First-principles data

| Crystal | Space group | System | Functional | Theoretical direct gap Eg,dir [eV] |
|---|---|---|---|---|
| SrMgZn2F8 | Cmmm | (100) slab, 10.1 Å thick layer | GGA-PBEsol | 3.703 |